Computed values

rSCAN predicts that lanthanum diphosphide (space group Fm-3m, No. 225) has an electronic DOS in a window of about ±0.2 eV centered on the Fermi energy of 1.023 states/eV per atom and an average electron speed at the Fermi level of 5.399 10⁵ m/s.
r2SCAN gives MoS4Tl4 (space group P-43m, No. 215) an electronic DOS in a window of about ±0.2 eV centered on the Fermi energy of 0.100 states/eV per atom and a spin polarisation in the vicinity of the Fermi level of 52.31 %.